PBEsol on HSE06 geometries run on diamond cubic Si in Fd-3m, Sn on Si's site next to interstitial Ni, charge +1, spin 1/2, about Cs symmetry, nucleus: Si with 4 Si at 2.34 to 2.37 Å, 4.46 Å from the atom with the most spin, mean of 2 alike (remark: sensitive to the k-mesh) finished: Voronoi spin population of the atom = 0.013 electrons
transition-state theory with Eckart tunneling on ωB97M-V//ωB97X-D3(BJ) run on gas-phase ligand exchange Sb(N(CH3)2)3 + AlH3 → SbH(N(CH3)2)2 + AlH2(N(CH3)2) (remark: not checked against measurements; in ωB97M-V at 300 °C it's limited by collisions, so only an upper bound; overstated, as the saddle lies below the reactants; the pair may be trapped as a complex) finished: log10 of the high-pressure-limit rate constant (cm³ molecule⁻¹ s⁻¹) at 100 °C = -9.4, log10 of the high-pressure-limit rate constant (cm³ molecule⁻¹ s⁻¹) at 200 °C = -9.3, log10 of the high-pressure-limit rate constant (cm³ molecule⁻¹ s⁻¹) at 300 °C = -9.3, log10 of the high-pressure-limit rate constant (cm³ molecule⁻¹ s⁻¹) at 400 °C = -9.3
ωB97X-D3(BJ) run on insertion reaction CoCl2 + SiCl2 → Co(SiCl3)Cl in the gas phase finished: reacting Co-Cl bond length in reactant 1 = 2.09 Å, first-reactant Mayer bond order for the Co–Cl bond that undergoes reaction = 1.13, first reactant's Hirshfeld charge on cobalt = 0.44 e
LAK on r²SCAN geometries run on amorphous phase of In-Ga-Zn-O with 10:1:1 cation stoichiometry, In atom (bonded to 6 O; 2.35 Å from the defect) at an O vacancy (charge +2; the missing O was bonded to 3 In and 1 Ga; nearest metals Ga at 2.0 Å, In at 2.3 Å, In at 2.4 Å, In at 2.9 Å and In at 3.5 Å) (remark: such values missed their lab check, which had only other elements; a learned potential made the glass; includes a lasting rearrangement of the glass; the sign means little, as η is near 1) finished: indium-115 quadrupolar coupling C_Q = -248 MHz
rev-vdW-DF2 run on CH2CCHCCH on the Al-precovered (11.7 atoms nm⁻²), Al/Ir-terminated IrAl(110) surface, lateral cell area: 1.02 nm² (remark: the surface itself rearranges; an adsorbed state may be short-lived) finished: minimum adsorbate–surface C–Al distance = 1.99 Å, longest C-H bond length in the adsorbate = 1.11 Å, longest C-C bond length in the adsorbate = 1.46 Å
optB88-vdW//rev-vdW-DF2 run on the reaction cyclo[CH2CH2CH2CHCH2CH2CHCH]* → cod* + H* on Ir(100), cod: 1,5-cyclooctadiene (remark: not checked against measurements) finished: reaction energy relative to isolated adsorbed species, without coadsorbate interactions = -0.48 eV
r²SCAN run on cadmium telluride, bismuth-for-cadmium substitution, lowest-energy configuration for each charge state (remark: not checked against measurements) finished: relaxation volume ΔV_rel of the +1 charge state, Fermi energy at the valence band edge = 23.8 Å^3, V_rel (q = +1, EF = CBM) = 36.5 Å^3, biaxial strain coefficient of the formation energy ((001) plane, tensile strain positive) in charge state +1, Fermi energy at the valence-band maximum = -39 meV/%, rate of change of formation energy with axial tensile strain, stress applied along [110] only, charge +1, electron chemical potential at the valence band maximum = -20 meV/%
LAK on r²SCAN geometries run on amorphous In-Ga oxide (In:Ga = 1:2), O atom (bonded to 1 In and 2 Ga; 3.52 Å from the defect) at an O vacancy holding one H (charge -1; as H on metal; the missing O was bonded to 3 Ga; nearest metals Ga at 2.0 Å, Ga at 2.0 Å, Ga at 2.6 Å, In at 3.2 Å and Ga at 3.3 Å) (remark: such values missed their lab check; a learned potential made the glass; metals trap two of the electrons, and in HSE06 such forms are almost never as stable as charge +1) finished: ¹⁷O quadrupole coupling constant (C_Q) = 5.68 MHz
r²SCAN run on magnesium oxide, gallium-for-magnesium substitution next to a fluorine-for-oxygen substitution, lowest-energy configuration for each charge state (remark: the pair may not be bound; not checked against measurements) finished: lowest principal elastic dipole moment at charge +2 and EF = Ev (positive sign: defect expands the lattice) = 3.3 eV, P2 (principal elastic dipole components ordered P1 ≤ P2 ≤ P3, positive = expansive), q = +2, EF = E_VBM = 3.3 eV, elastic dipole tensor, max. principal value (q = +2, EF at VBM, > 0 for expansion) = 5.8 eV
LDA on r²SCAN+rVV10 geometries run on P-3m1 hexagonal La2O3 (0001) film, free-standing, 6 cation layers, 2×2 surface cell of 53 Å² with 1 Y on La sites in the outermost cation layer, unterminated, Miller indices referred to a 3.9 × 3.9 × 6.1 Å cell (remark: the same calculation in r2SCAN+rVV10 missed its lab check) finished: energy change on moving Y from the middle of the film to this layer (negative if favorable) = 0.312 eV per Y
PBE0-D3(BJ) on r²SCAN+rVV10 geometries run on non-crystalline Zn2SiO4, reaction Zn-O + H2 → Zn-H + H-O of one molecule with one Zn-O bond, one typical site: 1.87 Å bond, attacked Zn with 4 O neighbors, leaving O with 1 Si and 2 Zn neighbors, angles to the bond 111° and 127° (remark: not checked against measurements; a learned potential made the glass; the search is unsure in glasses with a metal) finished: initial-state energy (molecule next to the bond) referenced to the free gas and the bare glass = -0.11 eV
HSE06-D3(BJ)//r²SCAN+rVV10 run on uncovered InAs (110) crystal face, etch step ClF3(g) → ClF2 (on 1 As and 1 In) + F (on 1 In) (ClF3 breaking its Cl-F bond), 1.57 nm² slab model (remark: its k-points omit Γ, so the gap may be too wide) finished: calculated HOMO–LUMO gap of the thin slab before the step, including surface states = 1.99 eV, highest occupied level of the slab relative to the vacuum level before reaction = -5.54 eV, pre-reaction lowest unoccupied energy level of the slab with respect to vacuum = -3.55 eV, calculated electronic band gap of the product-adsorbed thin slab, with surface states included = 1.35 eV